tetragonal Sr₂MnPt₃Sn₄ (#115) was studied in r2SCAN, where its magnitude of CQ(Mn) equals 2.31 MHz and its highest-frequency Mn NQR line equals 0.692 MHz.
Within r2SCAN, monoclinic Y₆CSe₂S₃ (#12) is found to have an elastic constant C46 of -13.0 GPa.
rhombohedral Sc₄NiPd₂Ag (#166) was studied in r2SCAN, where its volume-specific absorption cross-section σ_abs/V of a small sphere in H₂O (400–700 nm) equals 28 μm²/μm³ and its volume-specific absorption cross-section σ_abs/V of a small sphere in H₂O (700–1350 nm) equals 8.3 μm²/μm³.
tetragonal LiNd₂Si₂ (#127) was studied in r2SCAN, where its mean Bader atomic volume of lithium equals 4.2 Å3, its mean Bader atomic volume of neodymium equals 25.2 Å3 and its mean Bader atomic volume of silicon equals 32.3 Å3.
Within r2SCAN, Zr4N (Cmce) is found to have an elastic constant C11 of 251 GPa, an elastic constant C12 of 60.2 GPa, an elastic constant C13 of 90.8 GPa, an elastic constant C22 of 220 GPa, an elastic constant C23 of 51.8 GPa and an elastic constant C33 of 198 GPa.
Within r2SCAN, orthorhombic SrLaCuGe₃ (#69) is found to have a mean Bader atomic volume of strontium of 19.1 Å3, a mean Bader atomic volume of lanthanum of 24.0 Å3, a mean Bader atomic volume of copper of 19.3 Å3 and a mean Bader atomic volume of germanium of 25.4 Å3.
Bi2CdZrO6 (R3) was studied in r2SCAN, where its calculated minimum direct band gap equals 3.60 eV and its calculated Eg (with SOC) equals 2.95 eV.
Within r2SCAN+U, NH4Cu(HSeO3)2Cl (Pnma) is found to have a max. atomic-sphere spin moment ms of 0.72 μB, a splitting between spin-up and spin-down bands averaged over the top 1 eV of filled states of 0.007 eV, an avg. spin splitting (CBM to CBM + 1 eV) of 0.001 eV and a min E(other magnetic orders) − min E(altermagnetic orders) of 0.0 meV per magnetic atom.